DFT results

Ru in P63/mmc, Cr on Ru's site at the basal ⟨a⟩ edge dislocation, Burgers vector 1/3⟨11-20⟩, line along ⟨1-100⟩, glide plane (0001), one defect per 9.3 Å of line / PBEsol / nearest-neighbor distance of Cr at the dislocation core: 2.42 Å / Loewdin partial charge of the chromium atom at the dislocation core: 0.33 e / separation between the most favourable binding site and the centre of the dislocation core: 2.3 Å / excess Voronoi cell volume at its preferred segregation site in the solute-free core: -2.1 %
Mo in Im-3m, no. 229, Mo-site Cr impurity at the screw dislocation (b = 1/2⟨111⟩), 1/2⟨111⟩ dislocation, line along ⟨111⟩, one defect every 8.1 Å along the dislocation / PBEsol / nearest-neighbor distance of Cr at the dislocation core: 2.57 Å / Loewdin partial charge of the chromium atom at the dislocation core: 0.31 e / separation between the most favourable binding site and the centre of the dislocation core: 1.6 Å / excess Voronoi cell volume at its preferred segregation site in the solute-free core: 3.3 %